| Compound | Case | Functional | Remark | Reaction energy of filling the O vacancy (negative if favourable) (from ½N2, charge 0 when empty and -1 when filled, Fermi level at the conduction band minimum) [eV] | Reaction energy of filling the O vacancy (negative if favourable) (from ½N2, charge +2 when empty and -1 when filled, Fermi level at the conduction band minimum) [eV] |
|---|---|---|---|---|---|
| N_O in low-density a-InGaZnO4 (5.24 g/cm³) | at an O site originally bonded to Ga at 1.87 Å, In at 2.11 Å, In at 2.15 Å | DD-PBE0 | a learned potential made the glass; not checked against measurements, and a related check on crystals missed; one site in one model | -0.64 | -2.32 |